Simulation summary

Within DFT-r2SCAN, Pu2Pd2In (P4/mbm) is found to have a DOS at EF of 1.07 per eV per atom.